BLYP gives TiMo2Al9 (Fmmm, orthorhombic) a N(E) within ~0.4 eV of E_F of 0.377 states/eV per atom.
mBEEF predicts that Sc2Ag3 (I4/mmm, tetragonal) (2.5 GPa) has a N(E) within ~0.2 eV of E_F of 0.582 states/eV per atom.
HSE06 gives KAg2SbSe4 (I-42m) (+0.5% biaxial strain in the (100) plane) a volume per atom of 29.8 Å^3/atom.
SOGGA gives SnNbAsO6 (P312) a directionally averaged hole effective mass (harmonic mean) of 1.370 mₑ.
r2SCAN gives TaIrPtZn (I-4m2, tetragonal) (remark: without LO-TO splitting) a top zone-centre optical mode of 200 cm-1.
PET-MAD-S 1.6 (machine-learned potential) gives Ba2Sr2AsSbBr2 (P2/m, monoclinic) a S-wave velocity of the polycrystalline material of 1.911 km/s and an elastic-constant Debye temperature T_D of 187.2 K.
optB88-vdW predicts that ZrTe (zirconium monotelluride) (P4/nmm, tetragonal) (under biaxial strain of -1.2% in the (001) plane) (remark: without LO-TO splitting) has a top zone-centre optical mode of 199 cm-1.
r2SCAN gives TiGeO4 (I-4m2, tetragonal) (under biaxial strain of -1.2% in the (001) plane) (remark: doubtful) an electron band mass of 1.12 mₑ.